Simulation summary

| formula | space group | system | method | remark | result |
|---|---|---|---|---|---|
| one O₂ molecule on unsupported graphene with a divacancy whose 4 dangling-bond sites are occupied by O in place of C | - | - | rev-vdW-DF2 on r2SCAN+rVV10 geometries | r2SCAN+rVV10 missed its lab check on the few such cases measured | adsorption energy (in its physisorption well, negative if bound) -0.165 eV |
| Ni on Si's site near the interface of pseudomorphic Si0.75Ge0.25 on Si(001) | - | 1.9 Å into the Si from interface 1, at a site bonded to 4 Si | DFT (r2SCAN) | one site in one model | effective correlation energy U (charge +1) 0.13 eV; effective correlation energy U (charge 0) 0.42 eV; effective correlation energy U (charge -1) 0.35 eV |
| clean NiSi(010) (Pnma setting, b the shortest axis) | - | Cr atom (bonded to 6 C) of intact adsorbed Cr(CO)6, coverage 0.89 per nm² | RPBE ΔSCF on r2SCAN+rVV10 geometries | not checked against measurements; the thin slab distorts; the surface is metastable, as it has a lower form; at best metastable, as a reacted form is lower; less sure for a transition metal in a compound | core-level Cr 2p3/2 binding-energy shift (relative to Cr bonded to 6 C in gaseous Cr(CO)6, after adding the adsorbate-free surface's work function) -2.55 eV |
| atomic boron (one atom) on free-standing pristine ML 1H-WSe₂ | - | - | HSE06-D3(BJ) on r2SCAN+rVV10 geometries | barely checked against measurements; a lower site may be missing | binding energy (at its deepest site, against the free atom, positive if bound) 3.60 eV |
| hydroxylated (010) surface of β-Ga₂O₃ with terminal and bridging OH densities of 5.8 and 5.8 nm⁻², respectively | - | reaction O-H* + Ti(OiPr)4 → O-Ti(OiPr)3* + iPrOH (first ligand exchange), 1.37 nm² cell | transition-state theory on ωB97M-V//r2SCAN+rVV10 | r2SCAN+rVV10 missed its lab check on barriers; crowded by its periodic images; the products lie above the transition state | log10 of the rate constant of crossing the barrier in s⁻¹ (from the adsorbed state, 100 °C) 11.0; log10 of the rate constant of crossing the barrier in s⁻¹ (from the adsorbed state, 200 °C) 11.4; log10 of the rate constant of crossing the barrier in s⁻¹ (from the adsorbed state, 300 °C) 11.7; log10 of the rate constant of crossing the barrier in s⁻¹ (from the adsorbed state, 400 °C) 11.8 |
| O diffusion into the Ru(0001) surface | - | the most weakly bound atom of an adsorbed layer of 15.7 O atoms/nm² (9 per cell), with the others left on the surface, from its most stable site on the surface to that up to 2.15 Å deep | r2SCAN+rVV10 + harmonic transition-state theory on rescaled rev-vdW-DF2 geometries and vibrations | not checked against measurements | log10 of the rate constant in s⁻¹ (200 °C) -41.2; log10 of the rate constant in s⁻¹ (300 °C) -31.7; log10 of the rate constant in s⁻¹ (400 °C) -25.1 |
| Ni | Fm-3m | free-standing 1.8 nm thick (111) film, 9 atomic layers | r2SCAN on rescaled PBEsol geometries | not checked against measurements | excess energy over the bulk crystal (0 K) 0.153 eV/atom; excess energy per nominal surface area (0 K) 2.10 J/m² |
| bare tetragonal SrTiO3(001), SrO-ended | - | ordered monolayer of the sulfonic acid C4H10O3S (R-SO3H → RSO3* + H*, R = butyl, H* on a surface anion), 2.2 molecules per nm², 2 per cell | rev-vdW-DF2 | - | number of gauche bonds in the tails 0 per cell; mean number of bonds to the surface 3.5 per molecule; mean bond length from the molecule's O to the surface's Sr 2.74 Å |
| hexagonal HfB₂ | P6/mmm, hexagonal | vacancy-mediated migration of Ta, on Hf's site, paired with a vacancy of Hf | PBEsol on r2SCAN geometries | the same calculation in r2SCAN missed its lab check; may not be converged with the cell's size | activation energy of diffusion at a fixed vacancy concentration 7.12 eV |
| cubic ordered AlSb₀.₁₂₅As₀.₈₇₅ | F4̄3m, cubic | Ar at an interstitial site, an ordered alloy | DD-RSH-CAM | - | distance from the Ar atom to its nearest neighbour, Al (charge 0) 2.61 Å |
| cubic Rh | Fm3̄m, cubic | randomly placed Re atoms on Rh sites, 12.0 per 100 lattice sites | LDA on PBEsol geometries | - | density of states at the Fermi level 1.1 states/(eV atom) |
| aqueous cleavage of the Si-O bond of Si(CH3)(OH)2-OSiH3 (a cluster model of a low-k organosilicate) by H2O2 (keeping its O-O bond) | - | 3 further explicit waters, etchant at 1 mol/L, associative path | ωB97M-V/SMD//B3LYP-D4 | this method missed its lab check | Gibbs energy of the reactant complex relative to the separated reactants (25 °C) 20.6 kJ/mol; Gibbs energy of the first intermediate relative to the separated reactants (adduct, 25 °C) 101.7 kJ/mol; Gibbs energy of the second intermediate relative to the separated reactants (adduct, 25 °C) 82.7 kJ/mol; Gibbs energy of the third transition state relative to the separated reactants (Si-O breaks, 25 °C) 83.1 kJ/mol; Gibbs energy of the product complex relative to the separated reactants (25 °C) 41.5 kJ/mol |